First-principles data

La3AsN in Cmcm, no. 63; r2SCAN; shear modulus 36 GPa; Young's modulus 91 GPa
RhIrP in P4/nmm, no. 129; r2SCAN; shear modulus 98 GPa; Young's modulus 262 GPa
NaLa2Zr2Ta3S10 in Cm; r2SCAN; shear modulus 43 GPa; Young's modulus 112 GPa
Sr3LaAl8 in Cmcm; r2SCAN; shear modulus 37 GPa; Young's modulus 89 GPa
La16OTe31 in Cm; r2SCAN; shear modulus 26 GPa; Young's modulus 65 GPa
Ir5Be3Si2 in R-3m; r2SCAN; shear modulus 148 GPa; Young's modulus 379 GPa
NiNbF8 in P2/c, no. 13; r²SCAN+rVV10; shear modulus 17 GPa; Young's modulus 41 GPa
Ho14Si3As13 in P-3m1, no. 164; r2SCAN; shear modulus 54 GPa; Young's modulus 132 GPa
Rb2SnTe4 in P-1, no. 2; r²SCAN+rVV10; shear modulus 5 GPa; Young's modulus 12 GPa
Ca2Bi10O17 in P1, no. 1; r²SCAN+rVV10; shear modulus 15 GPa; Young's modulus 39 GPa
IrSe2 in Pa-3; r2SCAN; shear modulus 68 GPa; Young's modulus 177 GPa
Al18AsN17 in Pmc2_1, no. 26; r2SCAN; shear modulus 121 GPa; Young's modulus 301 GPa
Ru15Zn2Al in C2/m, no. 12; r2SCAN; shear modulus 159 GPa; Young's modulus 399 GPa
CsGa3Te4 in Cmmm, no. 65; r²SCAN+rVV10; shear modulus 13 GPa; Young's modulus 33 GPa
Nb11RuSi24 in C2; r2SCAN; shear modulus 121 GPa; Young's modulus 295 GPa
BaHf2N3 in P-3m1, no. 164; PBEsol; shear modulus 124 GPa; Young's modulus 302 GPa
Mg4Rh4Pt3Ge6 in Pm-3n, no. 223; r2SCAN; shear modulus 77 GPa; Young's modulus 196 GPa
Ta24InSe7 in P4mm; r²SCAN+rVV10; shear modulus 67 GPa; Young's modulus 168 GPa
Mg4Be6O(PO4)6 in P23; r2SCAN; shear modulus 45 GPa; Young's modulus 115 GPa
cubic pyrochlore Ca2Os2O7; r²SCAN+U; shear modulus 100 GPa; Young's modulus 252 GPa
Cu2Au3Al12Si in C2/m; r2SCAN; shear modulus 55 GPa; Young's modulus 141 GPa
Sr2NF in R-3m, no. 166; r²SCAN+rVV10; shear modulus 40 GPa; Young's modulus 100 GPa
BeHPO4·H2O in P1, no. 1; r²SCAN+rVV10; shear modulus 21 GPa; Young's modulus 50 GPa
SrIr2As2 in I4/mmm; r²SCAN+rVV10; shear modulus 33 GPa; Young's modulus 88 GPa
Co2Pd3 in I4/mmm, no. 139; r2SCAN; shear modulus 59 GPa; Young's modulus 161 GPa
CsNaLiSb in R-3m, no. 166; r²SCAN+rVV10; shear modulus 8 GPa; Young's modulus 20 GPa
CuMnCrO4 in P4_122, no. 91; r²SCAN+U; shear modulus 68 GPa; Young's modulus 182 GPa
LuBi3O6 in Cm, no. 8; r²SCAN+U; shear modulus 34 GPa; Young's modulus 85 GPa
Bi2Mg4O9 in P-3c1, no. 165; PBEsol; shear modulus 71 GPa; Young's modulus 180 GPa
GaAsO4 in C2221; r²SCAN+rVV10; shear modulus 21 GPa; Young's modulus 47 GPa
Sc5AsSe4 in Immm, no. 71; r2SCAN; shear modulus 49 GPa; Young's modulus 124 GPa
Ca2PbHfSi2O10 in P-1; r2SCAN; shear modulus 65 GPa; Young's modulus 165 GPa